Calculated properties

Task: estimate the PBEsol+SOC result for Sc2Mn3Ir [R-3m] (remark: doubtful).
Answer: total magnetic moment per atom 0.18 μ_B/atom

Q: What does AM05 give for rhombohedral FeLaO$_3$ [R$\bar{3}$c] ((0001) plane strained biaxially by +2.4%)?
A: The total magnetic moment per atom is 0.78 μ_B/atom.
In experiments on unstrained FeLaO3 (orthorhombic perovskite, Pnma), the saturation moment per atom is 0.0088 μB (single crystal, in a saturating field, weak ferromagnetic moment of canted antiferromagnet, bulk).

Task: estimate the DFT (PBEsol) result for FeRu3 [C2/m] (remark: not the ground state).
Answer: total magnetic moment per atom 0.32 μ_B/atom

Task: estimate the DFT (PBEsol) result for Ni$_3$N [P$\bar{6}$m2].
Answer: total magnetic moment per atom 0.14 μ_B/atom

Task: estimate the vdW-DF2 result for Ag$_2$Rh [I4/mmm].
Answer: total magnetic moment per atom 0.22 μ_B/atom

Task: estimate the DFT (PBEsol) result for Zr2MnB4 [Immm].
Answer: total magnetic moment per atom 0.23 μ_B/atom

Task: estimate the vdW-DF2 result for Zn$_3$MnTe$_4$ [P$\bar{4}$2m] ((110) plane strained biaxially by -1.6%).
Answer: total magnetic moment per atom 0.00 μ_B/atom

Q: What does WC give for ZnAuNd$_2$Si$_2$ [P$\bar{6}$m2]?
A: The total magnetic moment per atom is 1.20 μ_B/atom.

Task: estimate the DFT (PBEsol) result for Fe$_3$Mn [Pm$\bar{3}$m] (remark: doubtful).
Answer: total magnetic moment per atom 0.28 μ_B/atom

Task: estimate the rev-vdW-DF2+SOC result for SnRh$_2$Cr [I4/mmm].
Answer: total magnetic moment per atom 0.00 μ_B/atom

Q: What does PBEsol+SOC give for ZnIrCo$_2$ [P4/mmm]?
A: The total magnetic moment per atom is 0.96 μ_B/atom.

Task: estimate the PBEsol+SOC result for AlMn$_2$LaMg [I$\bar{4}$m2].
Answer: total magnetic moment per atom 0.42 μ_B/atom

Task: estimate the optPBE-vdW result for Co$_4$Mo [I4/m].
Answer: total magnetic moment per atom 0.73 μ_B/atom

Task: estimate the DFT (PBEsol) result for In$_6$Pt$_2$CeLa [Amm2].
Answer: total magnetic moment per atom 0.07 μ_B/atom

Task: estimate the HSEsol result for Pt8NiPd [P4/m] (+1.6% biaxial strain in the (001) plane, other dimensions held).
Answer: total magnetic moment per atom 0.55 μ_B/atom

Task: estimate the optB88-vdW result for RhMn$_3$ [Pm$\bar{3}$m] ((001) plane strained biaxially by +2.25%).
Answer: total magnetic moment per atom 0.33 μ_B/atom